Computed values

- orthorhombic Mo$_7$WN$_8$ [Pmm2], neutral native N interstitial, 32-atom supercell, referenced to the pure elements: PET-MAD-S 1.6 (machine-learned potential) formation energy E$_f$ 2.1 eV
- rhombohedral AuNa$_3$S$_2$ [R-3c], neutral H interstitial, 24-atom supercell, referenced to the pure elements: PET-OMat-S (machine-learned potential) formation energy E$_f$ 1.5 eV
- Ca2Al3As3 [P4mm], neutral Al vacancy (10-fold site), 32-atom cell, from the pure elements: GGA-PBEsol formation energy E$_f$ 0.7 eV
- delafossite AlAuO$_2$ [R-3m], neutral vacancy on the Al sublattice, 28-atom supercell, referenced to the pure elements: GGA-PBEsol formation energy E$_f$ 7.7 eV
- NaH [I4/mmm], neutral H interstitial, under +0.5% of biaxial strain in the (001) plane, 32-atom cell, H-rich: r2SCAN+rVV10 (remark: doubtful: it includes the strain energy of another functional's geometry) formation energy E$_f$ 1.9 eV
- GaAlPSb [R3m], neutral Ga vacancy, 28-atom cell, from the pure elements: r²SCAN (remark: doubtful: it includes the strain energy of another functional's geometry) formation energy E$_f$ 2.3 eV
- tetragonal LaSi$_2$TaO$_8$ [I-4m2], neutral vacancy on the La sublattice, 48-atom supercell, referenced to the pure elements: SevenNet-0 (machine-learned potential) formation energy E$_f$ 12.5 eV
- cubic Al$_3$Rh [Pm-3m], neutral vacancy on the Al sublattice, 32-atom cell, Rh-rich growth conditions: GGA-PBEsol formation energy E$_f$ -0.3 eV